Crystal & Symmetry & Method & Wavelength (dip in reflectance) [nm] & Reflectance (dip in reflectance) [%] \\
\hline
C15 Ni₂Y & - & r²SCAN & 460 & 52 \\
Ru₂NiSc₄ & R-3m, no. 166 & r²SCAN & 460 & 44 \\
NiRhAs & P4/nmm & r²SCAN & 510 & 49 \\
In₂Ag₂Pd₂ZrHf & P-4m2, no. 115 & r²SCAN & 420 & 36 \\
AlZn₄Sc & C2/m, no. 12 & r²SCAN & 430 & 57 \\
ZnRhLa & P-62m, no. 189 & r²SCAN & 630 & 53 \\
Zn₁₆AgZr₂ & R3m, no. 160 & r²SCAN & 540 & 50 \\
Sc2RuSn & P4/mmm & r²SCAN & 480 & 49 \\
Sr4Pd5PtP6 & Immm & r²SCAN & 540 & 35 \\
Ba3Pd2In3 & Cmcm & r²SCAN & 400 & 42 \\
A-site-ordered perovskite Mn₄Cu₃EuO₁₂ & - & r²SCAN+U & 600 & 23 \\
PtPd₂Se₆ & C2/m, no. 12 & r²SCAN+rVV10 & 530 & 49 \\
Mg5GaSn6 & Cmmm & r²SCAN & 400 & 77 \\
SnPd₃Mg₃ & Cmmm, no. 65 & r²SCAN & 440 & 37 \\
Zn₂Ir₂Ba & I4/mmm, no. 139 & r²SCAN & 460 & 52 \\
Ga₃RhRu₂ & Cmmm, no. 65 & r²SCAN & 650 & 35 \\
Y5Se4S & I4/mmm & r²SCAN & 400 & 6 \\
Y6TeS12 & R-3 & r²SCAN & 610 & 18 \\
ScPd2In2 & P-3m1 & r²SCAN & 410 & 48 \\
SrPdGaAl & R3m & r²SCAN & 420 & 27 \\
Fe3Co2 & R-3m & r²SCAN & 530 & 48 \\
CuPd₆Ba₂P & R-3m, no. 166 & r²SCAN & 610 & 45 \\
Rb₃SrB₂O₆ & P-3m1, no. 164 & r²SCAN & 700 & 2 \\
Sn₂PdSr & Cmcm, no. 63 & r²SCAN & 670 & 44 \\